First-principles data

crystal	symmetry	method	remark	mean atomic volume [Å^3/atom]
Ti₃SnO₈	Immm	PET-MAD-S 1.6+D3(BJ) (machine-learned potential)	-	10.8
K3BAs2	C2/c	GGA-PBEsol	-	30.2
Ba₃LiZn₂Cd₃Ga₆	C2	r²SCAN	-	23.9
Mg2Sc3Ag	P4/mmm	HSE	-	22.2
Pu₄O₄ICl₃	I4mm	SevenNet-0 (machine-learned potential)	-	20.5
Sc₂FeIn	P4/mmm	PET-OMat-S (machine-learned potential)	-	18.8
MgZn₅Se₆	P6̄2m	SevenNet-0 (machine-learned potential)	doubtful: it relaxed to a cell whose proportions differ from the given one's by over 8%	23.1
CoPt₄Zn	P4/mmm	PET-OMat-S (machine-learned potential)	-	14.6
LiSnS₂	R3̄m	GGA-PBEsol	-	18.9
HgAl₂SnO₆	R3̄	r²SCAN	-	12.6
ZrHf₃TaCo	Imm2	r²SCAN	doubtful	19.8
Ta₄Nb₂Mo	Cmmm	HSE12s+SOC	-	18.0
Li₄SnPbS₄Se₂	Cm	GGA-PBEsol	-	23.3
Sr₂PtLi	Cm	GGA-PBEsol	-	31.5
Mg₂Sn₅	P4/mbm	PET-MAD-S 1.6 (machine-learned potential)	-	25.1
BaEu₂Cu₆Al₃	C2/m	HSE	-	22.0
K₂LiGaP₂	Ibam	GGA-PBEsol	-	22.7
Ga₂Sn₂Bi	I4/mmm	WC	-	25.2
ZrPdNiSn	F4̄3m	SevenNet-0 (machine-learned potential)	-	17.2
HfAg₄	I4/mmm	PET-MAD-S 1.6 (machine-learned potential)	-	18.0
YCo₂Ge₂	P4/nmm	GGA-PBEsol	-	15.2
Sr2In3	Fdd2	r²SCAN	-	32.0
Ba₂CuO₂IBr	I4mm	MACE-MPA-0 (machine-learned potential)	-	25.0
Ga₂GeO	Fdd2	r²SCAN	-	17.0
MoPt₃Cu₂	P4/mmm	r²SCAN	-	14.1
PtSbAs	P2₁/c	GGA-PBEsol	-	20.9
MgHfO₃ (magnesium hafnate)	R3̄	GGA-PBEsol	-	11.4
ZnGa₂SeTe₃	P1	GGA-PBEsol	-	28.1
La₂CoPdC	P4/mmm	HSE	-	20.2
Fe₂CoSi	I4/mmm	SevenNet-0 (machine-learned potential)	-	10.9
CrIrNi	P2₁/m	r²SCAN	-	12.0
Fe₂Pt₃Ni₄	C2/m	HSE12	doubtful: the cell isn't fully relaxed	13.5